{"compound": "Nd4PoTe5", "space_group": "No. 26", "method": "r2SCAN+rVV10", "ΔE_f [eV atom⁻¹]": -1.69}
{"compound": "CaAl2C2", "space_group": "P-3m1", "method": "DFT (r2SCAN)", "ΔE_f [eV atom⁻¹]": -0.36}
{"compound": "SrTi4Zn", "space_group": "No. 164", "method": "r2SCAN+rVV10", "ΔE_f [eV atom⁻¹]": -0.03}
{"compound": "ZnAlPS", "space_group": "Pna21", "method": "DFT (r2SCAN)", "ΔE_f [eV atom⁻¹]": -0.84}
{"compound": "beta-manganese(IV) oxide", "method": "r2SCAN+rVV10", "ΔE_f [eV atom⁻¹]": -2.08, "measured": "formation enthalpy -520.03 kJ/mol (pyrolusite, 298 K)"}
{"compound": "In3Nb2O4", "space_group": "No. 164", "method": "r2SCAN+rVV10", "ΔE_f [eV atom⁻¹]": -1.84}
{"compound": "Pt4CdGa4Si3", "space_group": "R3m", "method": "revTPSS", "ΔE_f [eV atom⁻¹]": -0.45}
{"compound": "NiPt6Zn2", "space_group": "No. 12", "method": "DFT (r2SCAN)", "ΔE_f [eV atom⁻¹]": -0.32}
{"compound": "KNb5O13", "space_group": "Fmmm", "system": "no spin", "method": "DFT (r2SCAN)", "ΔE_f [eV atom⁻¹]": -2.81}
{"compound": "discandium carbide", "space_group": "No. 164", "method": "DFT (PBEsol)", "ΔE_f [eV atom⁻¹]": -0.46}
{"compound": "Na2S8Sn2Zn3", "space_group": "No. 81", "method": "DFT (r2SCAN)", "ΔE_f [eV atom⁻¹]": -0.84}
{"compound": "C2Nb2O9", "space_group": "No. 12", "method": "HSEsol", "ΔE_f [eV atom⁻¹]": -2.15}
{"compound": "Cu9Li17NaSn9", "space_group": "No. 156", "method": "r2SCAN+rVV10", "ΔE_f [eV atom⁻¹]": -0.30}
{"compound": "Ag7Ga7ReS12Te4Zn", "space_group": "No. 1", "method": "DFT (r2SCAN)", "ΔE_f [eV atom⁻¹]": -0.43}
{"compound": "NO2SmTi", "space_group": "No. 31", "method": "DFT (r2SCAN)", "ΔE_f [eV atom⁻¹]": -2.98}
{"compound": "CuS2Sc", "space_group": "No. 156", "method": "DFT (r2SCAN)", "ΔE_f [eV atom⁻¹]": -1.50}
{"compound": "bismuth indate", "space_group": "No. 62", "method": "hybrid DFT (HSE06)", "ΔE_f [eV atom⁻¹]": -1.31}
{"compound": "Co4NbP2", "space_group": "No. 136", "method": "DFT (r2SCAN)", "ΔE_f [eV atom⁻¹]": -0.50}
{"compound": "Ga10Ge3P16Zn3", "space_group": "No. 218", "method": "DFT (r2SCAN)", "ΔE_f [eV atom⁻¹]": -0.44}
{"compound": "AsGe2NaO12Sr2Y2", "space_group": "No. 142", "method": "hybrid DFT (HSE06)", "ΔE_f [eV atom⁻¹]": -2.56}
{"compound": "Ba3Fe2O6", "space_group": "No. 139", "method": "r2SCAN+U", "ΔE_f [eV atom⁻¹]": -2.46}
{"compound": "N3TaTh", "space_group": "No. 31", "method": "DFT (PBEsol)", "ΔE_f [eV atom⁻¹]": -1.59}
{"compound": "CuBe3CoO5", "space_group": "P63mc", "method": "r2SCAN+U", "ΔE_f [eV atom⁻¹]": -2.24}
{"compound": "LiORb", "space_group": "No. 62", "method": "hybrid DFT (HSE06)", "ΔE_f [eV atom⁻¹]": -1.38}
{"compound": "Au2Co5Ga2", "space_group": "No. 139", "method": "DFT (r2SCAN)", "ΔE_f [eV atom⁻¹]": 0.00}
{"compound": "Na2O24Sr10Zn12", "space_group": "No. 1", "method": "DFT (r2SCAN)", "ΔE_f [eV atom⁻¹]": -2.12}
{"compound": "Mn7O48Se8Sr8V", "space_group": "No. 149", "method": "r2SCAN+U", "ΔE_f [eV atom⁻¹]": -1.86}
{"compound": "HoSc7Se2", "space_group": "No. 28", "method": "DFT (r2SCAN)", "ΔE_f [eV atom⁻¹]": -0.73}
{"compound": "Mo3O15W2", "space_group": "No. 4", "system": "spin polarization neglected", "method": "r2SCAN+U+rVV10", "ΔE_f [eV atom⁻¹]": -2.00}
{"compound": "Bi3ClO4", "space_group": "No. 197", "method": "DFT (r2SCAN)", "ΔE_f [eV atom⁻¹]": -1.30}
{"compound": "Hg2(OH)F3·H2O", "space_group": "No. 11", "method": "r2SCAN+rVV10", "ΔE_f [eV atom⁻¹]": -1.25}
{"compound": "NiAs2O6", "space_group": "P-31m", "method": "hybrid DFT (HSE06)", "ΔE_f [eV atom⁻¹]": -1.32}